Formula  Symmetry  Case  Method  Calculated band gap [eV]  experiment
MoSe2Te2W  P-6m2  -  HSE06  0.86  -
ZnO  P42/mnm  -  r2SCAN  1.21  ZnO (hexagonal, P63mc): band gap 3.3 eV
Ti5V3Si8  Cmmm  -  LDA  0.00  -
GeO6SnZn2  R3  +3% biaxial strain in the (10-10) plane  HSE06@PBE  2.44  -
Mg2SnGeO6  R3  +2.25% shear strain between [0001] and [11-20]  HSE06@PBE  4.63  -
AsPTa2  P-6m2  -  PBE  0.00  -
Ge4HgNi  P4/mmm  at 6 GPa  PBEsol  0.00  -
AlInNSb  R3m  -0.75% uniaxial strain along [1-100]  PBEsol  0.00  -